Calculated properties

r²SCAN+U run on Cs₂TiO₃ (Cmcm, #63) finished: density = 4.27 g/cm³
DFT-r2SCAN run on MnAl₉Si₂ (P-3m1, #164) finished: largest atomic moment = 2.85 μB, magnetisation = 0.00 T, size of the spin polarisation at Fermi level = 0.00 %, lead of parallel spins over the best other order = -7 meV per magnetic atom